Crystal  Symmetry  System  Method  γ_surf [J m-2]
α-USi2  -  (100) slab, 7.7 Å thick layer  MACE-MPA-0 (machine-learned potential)  1.56
Ru2LaB2  Fddd, orthorhombic  (010) slab, 9.1 Å thick layer  r2SCAN  2.01